Calculated properties

compound  system  method  remark  result
dimerized Si0.5Ge0.5(100)-(2×1) with all dimer atoms singly capped by hydrogen  etch step (*Ge)(*GeH)(*Si)SiF + HF(g) → (*Ge)(*GeH)SiF2 + *SiH (HF breaking the Si-Si back bond), at the Si that starts bonded to F at 1.61, Si at 2.36, Ge at 2.40 and Ge at 2.46 Å, whose 2.36 Å bond breaks, 1.22 nm² cell  HSE06-D3(BJ)//r2SCAN+rVV10 with a ωB97M-V cluster correction  r2SCAN+rVV10 missed its lab check on barriers; one random arrangement of the alloy  E(TS) − E(adsorbed reactants) 1.80 eV; transition-state energy relative to the separated reactants 1.45 eV; reverse barrier 2.43 eV
otherwise H-terminated 4H-SiC(0001) with bilayer steps  reaction H(g) + CH3* → CH2* + H2(g) (abstraction by a radical) at a surface C atom at a step's edge, a neighbouring C bears H, 2.62 nm² cell  HSE06-D3(BJ)//r2SCAN+rVV10  r2SCAN+rVV10 missed its lab check on barriers  surface reaction barrier from the adsorbed reactant, E_act 0.29 eV; transition-state energy relative to the separated reactants 0.28 eV; energy barrier of the reverse surface reaction, from adsorbed products 0.64 eV; overall activation energy, largest rise from any state to a later one, with desorption included 0.29 eV
a-Al2O3 with F at an areal density of 7.2 × 10¹⁴ cm⁻²  etch step *AlF + HCl(g) → *AlF-Cl + H (on 1 O) (HCl splitting its H-Cl bond), at a site with one Al that starts bonded to F at 1.78, O at 1.80, O at 1.88, O at 1.88 and O at 1.88 Å, 1.11 nm² cell  HSE06-D3(BJ)//r2SCAN+rVV10  not checked against measurements; a lower path may exist; a surface atom is also pulled from its site; one patch of a glass that a learned potential made; one site of one small amorphous model; the surface is metastable, as it has a lower form  E(TS) − E(adsorbed reactants) 0.44 eV; transition-state energy relative to the separated reactants -0.23 eV; reverse barrier 0.91 eV
2×1-reconstructed Si(100) with both atoms of each dimer terminated by one H apiece  reaction MoOF4 → MoOF4* (in which the surface's Si-H bond parts), 1.18 nm² cell  HSE06-D3(BJ)//r2SCAN+rVV10  r2SCAN+rVV10 missed its lab check on barriers; a higher saddle may lie on the way; a spin crossing wasn't calculated; an electron probably moves on adsorption; its electronic state is in doubt; the path was followed in a higher electronic state  ETS − EIS, with the adsorbed state as initial state (IS) 1.27 eV